Calculated properties

Crystal, Symmetry, Case, Method, Remark, Result
MgNi2O4, I41/a, no spin, DFT-LDA, -, density of electronic states g(E) within roughly 0.4 eV on either side of the Fermi level 0.956 states/eV per atom
rhombohedral CaNi4In2Sn, R-3m, -, DFT (PBEsol), without LO-TO splitting, highest-frequency Γ mode without LO–TO splitting 248 cm-1